Within r2SCAN+rVV10, ytterbium oxychloride in R-3m, rhombohedral is found to have a compression modulus of 45 GPa.
Sr2PtZn in P21/m was studied in DFT (r2SCAN), where its compression modulus equals 38 GPa.
Within DFT (r2SCAN), LaGaN in R-3m is found to have a compression modulus of 96 GPa.
SrMg<sub>2</sub>V<sub>2</sub>O<sub>8</sub> in I4<sub>1</sub>cd, tetragonal was studied in DFT (r2SCAN), where its compression modulus equals 91 GPa.
Within DFT (r2SCAN), Ca<sub>4</sub>PdGe<sub>3</sub> in Pmm2, orthorhombic is found to have a compression modulus of 49 GPa.
Sr<sub>2</sub>Pt<sub>3</sub>ZnAl<sub>4</sub> in P-4m2, tetragonal was studied in DFT (r2SCAN), where its compression modulus equals 95 GPa.
Within DFT (r2SCAN), CaSn(PO<sub>4</sub>)<sub>2</sub> in C2/c, monoclinic is found to have a compression modulus of 77 GPa.
cesium carbonate in P2<sub>1</sub>/c, monoclinic was studied in DFT (r2SCAN), where its compression modulus equals 22 GPa.
NbW2Mo in Immm was studied in DFT (r2SCAN), where its compression modulus equals 271 GPa.
Within DFT (r2SCAN), Sc<sub>3</sub>WMn<sub>8</sub> in P1, triclinic is found to have a compression modulus of 74 GPa.
Bi<sub>2</sub>Cu<sub>2</sub>ScO<sub>4</sub>Te<sub>2</sub> in I4/mmm, tetragonal was studied in r2SCAN+rVV10, where its compression modulus equals 76 GPa.
Within r2SCAN+rVV10, phosphorus sesquisulfide in Pnma, orthorhombic is found to have a compression modulus of 11 GPa. In the lab, P4S3 (α, Pnma) shows a bulk modulus of 5.9 GPa (298 K, isothermal).
BaAl11 in I41/amd was studied in DFT (r2SCAN), where its compression modulus equals 70 GPa.
Within DFT (r2SCAN), Hf3SiC in Cmcm is found to have a compression modulus of 172 GPa.
Cu<sub>2</sub>PSe<sub>4</sub> in I-42m, tetragonal was studied in DFT (r2SCAN), where its compression modulus equals 41 GPa.
Within DFT (r2SCAN), ordered La<sub>2</sub>AgIn<sub>0.5</sub>Al<sub>0.5</sub> in R-3m, rhombohedral is found to have a compression modulus of 50 GPa.